Computed values

[r2SCAN+rVV10] porous organosilica glass (SiCOH) with Me/Si = 2/3 (simulation cell: Si27C18O45H54), reaction Si-CH3 + HBr → Si-Br + CH4 of one molecule with one Si-CH3 bond, at one 1.84 Å bond picked for a low product, with the attacked Si bonded to 3 O and 1 C, and the leaving C to 3 H and 1 Si at angles of 110°, 111° and 111° to the bond, at the transition state (remark: the glass is a bond-switching model): Bader charge of the attacked Si = 3.17 e, Bader charge of the leaving C = -0.22 e, Bader charge of the molecule's Br = -0.74 e, Bader charge of the transferred H = -0.09 e
[r2SCAN+rVV10] amorphous organosilicate dielectric (SiCOH) with a CH2 bridge fraction of 0.25 (model composition Si32C16O48H32), reaction Si-C + CH3OH → Si-OCH3 + H-C of one molecule with one Si-C bond, at one 1.86 Å bond picked for a low transition state, with the attacked Si bonded to 3 O and 1 C, and the leaving C to 2 H and 2 Si at angles of 110°, 110° and 112° to the bond, at the transition state (remark: the glass is a bond-switching model): Bader charge of the attacked Si = 3.18 e, Bader charge of the leaving C = -1.32 e, Bader charge of the molecule's O = -1.33 e, Bader charge of the transferred H = 0.54 e
[r2SCAN+rVV10] Si2N2O with an amorphous structure, reaction Si-N + CH3OH → Si-OCH3 + H-N of one molecule with one Si-N bond, at one 1.75 Å bond picked as typical, with the attacked Si bonded to 1 O and 3 N, and the leaving N to 3 Si at angles of 87° and 134° to the bond, at the transition state (remark: a learned potential made the glass; other bonds change too; the attacked bond doesn't fully break): Bader charge of the attacked Si = 3.14 e, Bader charge of the leaving N = -2.13 e, Bader charge of the molecule's O = -1.29 e, Bader charge of the transferred H = 0.54 e
[r2SCAN+rVV10] Si40O40N18C10H14 model of amorphous SiOCN with 11 at.% hydrogen, reaction Si-N + CH3OH → Si-OCH3 + H-N of one molecule with one Si-N bond, at one 1.72 Å bond picked for a low transition state, with the attacked Si bonded to 1 O and 3 N, and the leaving N to 1 H and 2 Si at angles of 116° and 116° to the bond, before the molecule comes (remark: the glass is a bond-switching model): Bader charge of the attacked Si = 3.14 e, Bader charge of the leaving N = -2.00 e
[r2SCAN+rVV10] La2Si2O7 with an amorphous structure, reaction Si-O + H2 → Si-H + H-O of one molecule with one Si-O bond, at one 1.61 Å bond picked as typical, with the attacked Si bonded to 4 O, and the leaving O to 1 Si and 2 La at angles of 95° and 139° to the bond, with the molecule beside it, before it reacts (remark: a learned potential made the glass): Bader charge of the attacked Si = 3.21 e, Bader charge of the leaving O = -1.54 e, Bader charge of the molecule's attacking H = 0.05 e, Bader charge of the transferred H = -0.06 e
[r2SCAN+rVV10] amorphous Hf2Si2O5N2, reaction Si-O + HCl → Si-Cl + H-O of one molecule with one Si-O bond, at one 1.6 Å bond picked for a low transition state and for a low product, with the attacked Si bonded to 3 O and 1 N, and the leaving O to 1 Si and 1 Hf at an angle of 137° to the bond, with the molecule beside it, before it reacts (remark: a learned potential made the glass): Bader charge of the attacked Si = 3.18 e, Bader charge of the leaving O = -1.48 e, Bader charge of the molecule's Cl = -0.36 e, Bader charge of the transferred H = 0.37 e
[r2SCAN+rVV10] a-SiO_x with x = 1.75 (simulation cell: Si40O70), reaction Si-Si + NH3 → Si-NH2 + H-Si of one molecule with one Si-Si bond, at one 2.3 Å bond picked for a low product, with the attacked Si bonded to 3 O and 1 Si, and the leaving Si to 3 O and 1 Si at angles of 110°, 110° and 111° to the bond, with the molecule beside it, before it reacts (remark: the glass is a bond-switching model): Bader charge of the attacked Si = 2.85 e, Bader charge of the leaving Si = 2.07 e, Bader charge of the molecule's N = -1.37 e, Bader charge of the transferred H = 0.45 e
[r2SCAN+rVV10] silicon-rich a-SiN:H ([H] = 13 at.%, cell composition Si52N56H16), reaction Si-H + NH3 → Si-NH2 + H2 of one molecule with one Si-H bond, at one 1.48 Å bond picked for a low transition state, with the attacked Si bonded to 1 H and 3 N, and the leaving H to 1 Si, in the product (remark: the glass is a bond-switching model): Bader charge of the attacked Si = 3.10 e, Bader charge of the molecule's N = -1.70 e
[r2SCAN+rVV10] hydrogenated amorphous silicon (a-Si:H) containing 10% hydrogen (H12Si108 supercell), reaction Si-Si + HCl → Si-Cl + H-Si of one molecule with one Si-Si bond, at one 2.41 Å bond picked as typical, with the attacked Si bonded to 4 Si, and the leaving Si to 4 Si at angles of 90°, 107° and 118° to the bond, in the product (remark: a learned potential made the glass): Bader charge of the attacked Si = 0.31 e, Bader charge of the leaving Si = 0.53 e, Bader charge of the molecule's Cl = -0.80 e, Bader charge of the transferred H = -0.64 e
[r2SCAN+rVV10] borosilicate glass with an atomic ratio B:Si = 4:15 (modeled as Si30B8O72), reaction Si-O + HCl → Si-Cl + H-O of one molecule with one Si-O bond, at one 1.62 Å bond picked as typical, with the attacked Si bonded to 4 O, and the leaving O to 2 Si at an angle of 130° to the bond, before the molecule comes (remark: the glass is a bond-switching model): Bader charge of the attacked Si = 3.27 e, Bader charge of the leaving O = -1.63 e
[r2SCAN+rVV10] glassy SiO2 of low density, reaction Si-O + HCl → Si-Cl + H-O of one molecule with one Si-O bond, at one 1.62 Å bond picked as typical, with the attacked Si bonded to 4 O, and the leaving O to 2 Si at an angle of 123° to the bond, before the molecule comes (remark: the glass is a bond-switching model): Bader charge of the attacked Si = 3.26 e, Bader charge of the leaving O = -1.62 e
[r2SCAN+rVV10] amorphous silicon oxycarbide with 9% C and no H (modelled as Si42C10O64), reaction Si-C + H2S → Si-SH + H-C of one molecule with one Si-C bond, at one 1.97 Å bond picked for a low product, with the attacked Si bonded to 3 O and 1 C, and the leaving C to 4 Si at angles of 100°, 110° and 111° to the bond, at the transition state (remark: the glass is a bond-switching model; the highest of 2 saddles): Bader charge of the attacked Si = 3.02 e, Bader charge of the leaving C = -2.64 e, Bader charge of the molecule's S = -0.52 e, Bader charge of the transferred H = 0.53 e
[r2SCAN+rVV10] borophosphosilicate glass with three B and two P to 14 Si (modelled as Si28B6P4O75), reaction Si-O + HCl → Si-Cl + H-O of one molecule with one Si-O bond, at one 1.6 Å bond picked for a low product, with the attacked Si bonded to 4 O, and the leaving O to 1 B and 1 Si at an angle of 140° to the bond, with the molecule beside it, before it reacts (remark: the glass is a bond-switching model): Bader charge of the attacked Si = 3.28 e, Bader charge of the leaving O = -1.63 e, Bader charge of the molecule's Cl = -0.39 e, Bader charge of the transferred H = 0.37 e